Simulation summary

Within r2SCAN, Sn2Ti3Zr3P (space group P-62m) (remark: doubtful) is found to have a phonon contribution to the basal-plane electrical resistivity at 300 K of 123.1 μΩ·cm, a phonon-limited resistivity along the c axis at 300 K of 25.61 μΩ·cm, an electron-phonon coupling strength λ of 0.145 and a mean free path of electrons at 300 K of 8.901 nm.